- UBaTl2Cl8 (Pmmm, No. 47): r2SCAN+rVV10 magnitude of the spin contribution to the uranium magnetic moment in the presence of SOC 1.80 μ_B, total ms (with SOC) 1.91 μB per formula unit
- V4EuCa3O12 (Pm, No. 6): r2SCAN+U volume 11 Å³ per atom
- Co3Cu3Te2O16 (P1, No. 1): r2SCAN+U shifted to the HSE06 gap long-wavelength refractive index 2.91, optical dielectric constant 8.47, index of refraction at 589 nm 3.03, double refraction at long wavelengths 0.549, Δn(589 nm) 1.275, direct absorption onset at α = 1 μm⁻¹ 1.57 eV
- Mn3P2 (Pnma, No. 62): r2SCAN Mn 3d PDOS at EF (states/eV/Mn atom) 0.43, P 3p PDOS at EF (states/eV/P atom) 0.14
- AlPt7Ca2Si3 (I-4m2, No. 119): r2SCAN electric field gradient (EFG) Vzz at calcium nuclei -0.74 ×10²¹ V/m², Ca quadrupolar asymmetry parameter ηQ 0.99, magnitude of CQ(Ca) 0.729 MHz, highest NQR transition frequency for Ca 0.140 MHz, electric field gradient (EFG) Vzz at aluminum nuclei 0.16 ×10²¹ V/m², Al quadrupolar asymmetry parameter ηQ 0.00
- Sc2Te3 (R-3c): r2SCAN+rVV10 shifted to the HSE06 gap index of refraction at 589 nm for light polarized perpendicular to the c-axis 4.17, refractive index for 589 nm light polarised parallel to the c-axis 3.75
- Al8Rh2Cr (Immm, No. 71): r2SCAN plasma energy ħω_p 2.47 eV, vF,rms 4.55 ×10⁵ m/s, ρ·λ 40.1 ×10⁻¹⁶ Ω m², lowest Drude plasma frequency 1.10 eV, max. plasma freq. 3.83 eV, ρ0λ along the best axis 18.3 ×10⁻¹⁶ Ω m²
- CrRaS3 (P63/mmc, No. 194): r2SCAN average Bader volume of Ra 29.2 Å^3, average Bader volume of Cr 9.0 Å^3, average Bader volume of S 25.7 Å^3
- PtCaGeO6 (P-31c, No. 163): r2SCAN energy above the hull (EAH) 99 meV atom⁻¹, E_coh 4.72 eV/atom, density ρ 6.00 g/cm3, formation energy with SOC -1.543 eV/atom
- Ni8As2P (Immm, No. 71): r2SCAN L* 79, CIELAB red-green coordinate a* 0.00, yellowness (b*) 8, C*ab 8
- AgCoSc4 (F-43m, No. 216): r2SCAN average Bader charge of Sc 1.18 e, average Bader charge of Co -2.75 e, average Bader charge of Ag -1.66 e
- La2Pt3AlGe4 (P-4m2): r2SCAN heat of formation -1.0 eV/atom
- Pd5RhCa6 (Cmmm, No. 65): r2SCAN 11 component of the elastic stiffness tensor in Voigt notation 97.0 GPa, 12 component of the elastic stiffness tensor in Voigt notation 38.5 GPa, 13 component of the elastic stiffness tensor in Voigt notation 54.8 GPa, 22 component of the elastic stiffness tensor in Voigt notation 96.5 GPa, 23 component of the elastic stiffness tensor in Voigt notation 55.5 GPa, 33 component of the elastic stiffness tensor in Voigt notation 82.5 GPa
- UIn3Br7 (P1, No. 1): r2SCAN+U shifted to the HSE06 gap long-wavelength refractive index 2.14, optical dielectric constant 4.58, index of refraction at 589 nm 2.35, double refraction at long wavelengths 0.087, Δn(589 nm) 0.183, direct absorption onset at α = 1 μm⁻¹ 2.03 eV
- Zn3BaK2F12 (R-3m, No. 166): r2SCAN μ0M 0.086 T, spin polarization P at the Fermi energy -100 %
- TiZrC2 (R-3m, No. 166): r2SCAN (remark: metallic, and in good metals electrons carry most of the heat) electronic thermal conductivity from the Wiedemann–Franz law at 300 K 45 W m⁻¹ K⁻¹, ratio of bulk modulus to shear modulus 1.38, longitudinal speed of sound 9.03 km s⁻¹, shear-wave speed cs 5.48 km s⁻¹, average sound velocity 6.05 km s⁻¹, θD 796 K, glass limit of κ_lat 2.2 W m⁻¹ K⁻¹